Computed values

| Crystal | System | Functional | Remark | Result |
|---|---|---|---|---|
| gas-phase protolysis Ni(CH2CHCH2)Cp + CH3CH(CH3)OH → Ni(CH3CH(CH3)O)Cp + CH3CHCH2 | - | transition-state theory with Eckart tunneling on ωB97M-V//ωB97X-D3(BJ) | this method missed its lab check on rates; needs a change of spin, so may be far slower; another path, which needs no crossing of spins, may set the rate | log10 of the high-pressure-limit rate constant (cm³ molecule⁻¹ s⁻¹) for the triplet pathway at 100 °C -22.3; log10 of the high-pressure-limit rate constant (cm³ molecule⁻¹ s⁻¹) for the triplet pathway at 200 °C -20.8; log10 of the high-pressure-limit rate constant (cm³ molecule⁻¹ s⁻¹) for the triplet pathway at 300 °C -19.7; log10 of the high-pressure-limit rate constant (cm³ molecule⁻¹ s⁻¹) for the triplet pathway at 400 °C -18.9 |
| reaction Co(EtCp)2(g) + 2 SiH3N(CH3)2(g) → CoSi2(s) + 2 cyclo[C(CCH2)CHCHCHCH](g) + 2 CH3NCH2(g) + 7 H2(g) | - | RPBE//rev-vdW-DF2 | this method missed its lab check, putting depositions too far uphill | ΔE_rxn (electronic) 6.24 eV; reaction free energy at 200 °C with each gas at 1 bar 0.02 eV; reaction free energy at 300 °C with each gas at 1 bar -1.01 eV; reaction free energy at 400 °C with each gas at 1 bar -2.07 eV |
| Nb on Hf's site near the interface of monoclinic HfO2(001) on amorphous SiO2 | 1.0 Å into the monoclinic HfO2 from interface 2, at a site bonded to 7 O | HSE06 | one site in one model; shallow levels aren't counted | thermodynamically stable charge state at EF = E_VBM of monoclinic HfO2 1 e; lowest-energy charge state with EF at the CBM of monoclinic HfO2 -1 e |
| initially bare monoclinic HfO2(-111), after adding 10.7 HF per nm² | one impact of a neutral 50 eV Ar atom, at normal incidence, lateral offsets 1.26 Å from H (0.3 Å down from the top) and 1.79 Å from F (0.2 Å down from the top), surface at 0 K | r²SCAN molecular dynamics | one trajectory, not a mean | Ar projectile depth at deepest penetration (from the topmost host atom, positive downward) 2.49 Å; distance of closest approach between the projectile and any F atom 1.55 Å; distance of closest approach between the projectile and any H atom 1.48 Å; distance of closest approach between the projectile and any Hf atom 1.95 Å; distance of closest approach between the projectile and any O atom 1.74 Å |
| a-In–Ga–Zn–O with cation ratio In:Ga:Zn = 5:1:6 | In atom (bonded to 5 O; to 6 O without the defect; 2.90 Å from the defect) at interstitial H (charge -1; as a hydroxyl; nearest metals Zn at 2.3 Å, Zn at 2.6 Å, In at 2.7 Å, In at 2.9 Å and In at 2.9 Å) | r2SCAN | not checked against measurements; a learned potential made the glass; it may ionize in a larger cell; metals trap two of the electrons, and in HSE06 such forms are almost never as stable as charge +1; includes a lasting rearrangement of the glass; without the cell's charged background, about 0.2 eV higher per unit of positive charge; with the core hole its sign may differ | In 1s binding energy shift in the initial-state approximation, relative to the In mean in the pristine film -0.20 eV; change in the atom's initial-state In 1s binding energy on introducing the defect 0.33 eV |
| polar orthorhombic (Pca21) ZrO2 with Sr on 3.12% of the cation sites and Mo on 3.12% of the cation sites | zero stress, single Zr30SrMoO64 SQS, homogeneous polarization switching via the tetragonal phase | r²SCAN+rVV10 | not checked against measurements | switching barrier Eb 25.5 meV per formula unit; ΔE(reversed − initial), same dopant site occupancy -7.7 meV per formula unit; ½ΔP on switching, c-axis component 52.0 μC cm⁻² |
| reaction Mo((CH3)3CN)2Cl2* → Mo((CH3)3CN)2Cl* + Cl* on Mo(110) precovered with 14.3 Al per nm² | supercell area of 1.75 nm² | RPBE//rev-vdW-DF2 | the top lies below the separated reactants or products | energy of the activated complex relative to the reactant in the gas phase -0.19 eV |
| amorphous InGaZnO4 with 6.9 OH per nm² | Cl atom (in BClHO; bonded to B; accepting an H bond from O) of the adsorbed product of the step O-BCl2* + H2O → O-BCl(OH)* + HCl (earlier: BCl3 binds at O-H and loses Cl as HCl), coverage 0.86 per nm² | r²SCAN ΔSCF on r²SCAN+rVV10 geometries | not checked against measurements; one small patch, and a learned potential made the glass; the surface is metastable, as it has a lower form; the product may have lower forms | Cl 2p3/2 core-level shift (CLS) from the line of Cl bound to B in gas-phase BCl3 -2.58 eV; initial-state term of ΔEB(Cl 2p3/2) relative to Cl attached to B in BCl3 gas -1.46 eV; electronic relaxation part of the chlorine 2p3/2 XPS shift, referenced to Cl attached to B in BCl3 vapour -1.12 eV |